Within SevenNet-l3i5 (machine-learned potential), rhombohedral MgHfN2 [#166] (at 2.5 GPa) is found to have a volume per atom of 11.2 Å3/atom.
Within HSE06, cubic HfTiRu2 [#225] (+2.4% biaxial strain in the (001) plane) is found to have a calculated energy gap of 0.00 eV.
orthorhombic CaBiO2Cl [#63] was studied in LDA, where its electron effective mass equals 0.69 m₀.
monoclinic MgCdSi2Sb2P2 [#5] was studied in PET-OMat-S (machine-learned potential), where its VRH shear modulus G equals 26.19 GPa, its isotropic Young's modulus in the Voigt–Reuss–Hill (VRH) scheme equals 67.43 GPa, its frequency of the highest optical mode at Γ in the computed cell equals 418.9 cm⁻¹, its mixing enthalpy with respect to I-4 MgCdSi2P4 and I-4 MgCdSi2Sb4 equals 47.11 meV/atom, its νH equals 0.287 and its isotropic aggregate VP equals 4.674 km/s.
Within PET-OMat-S (machine-learned potential), tetragonal ScYN2 [#99] is found to have a bulk modulus B0 of 166 GPa.
Within PET-MAD-S 1.6 (machine-learned potential), trigonal Ti3C2 [#164] is found to have a volume per atom of 12.2 Å3/atom.
Within MACE-MPA-0 (machine-learned potential), hexagonal Gd2O2S [P-3m1] (remark: without LO-TO splitting) is found to have a highest optical phonon frequency at Γ of 411 cm⁻¹.
Cd2HgZnSe2S2 [Pmm2] was studied in PBEsol, where its bulk modulus B0 equals 59 GPa.